Simulation summary

| compound | case | functional | remark | lg(k_fwd/s⁻¹) at 200 °C | lg(k_fwd/s⁻¹) at 300 °C | lg(k_fwd/s⁻¹) at 400 °C | lg(k_rev/s⁻¹) at 300 °C, site-normalised, unit coverages |
|---|---|---|---|---|---|---|---|
| the reaction MoO(PhEt)* → Mo(PhEt)* + O* on Mo(110) | PhEt: ethylbenzene | harmonic transition-state theory on RPBE//rev-vdW-DF2 | the saddle has no imaginary mode on a rigid slab | 6.3 | 7.5 | 8.3 | 5.2 |
| the reaction Si(CH3)(OC(CF3)(CHC(CF3)(O)))* → SiOC(CF3)(CHC(CF3)(O))* + CH3* on Ru(0001) | - | harmonic transition-state theory on RPBE//rev-vdW-DF2 | - | 0.2 | 2.4 | 3.9 | 7.3 |